Calculated properties

## Hf3S8Sr2 (C2/m), chlorine dopant on a sulfur site (ClS) (site 1 of 3), 1 out of 16
r2SCAN results
substitution energy: 0.45 eV

## Ga2Ge3N8Zn3 (P-4), phosphorus dopant on a nitrogen site (PN) (next to 1 Ga, 2 Ge and 1 Zn), 1 out of 16
r2SCAN results
substitution energy: 2.02 eV

## Ta2Nb4C3N3 (P-3m1), S substituting for N (next to 6 Ta), 1 in 12
mBEEF results
remark: doubtful: it includes the strain energy of another functional's geometry
substitution energy: 2.05 eV

## Ir2Si (Pnma), Sb substituting for Ir (site 1 of 2), 1 in 16
PBEsol results
substitution energy: 2.40 eV